DFT results

- ordered Si0.5Ge0.25Sn0.25 (space group Pmma): LDA density of states within about 0.2 eV of the Fermi level 0.114 states/eV per atom
- rock-salt LaAs (space group Fm-3m), (001) surface, 12.4 Å film: PBE (remark: doubtful) density of states within about 0.2 eV of the Fermi level 0.051 states/eV per atom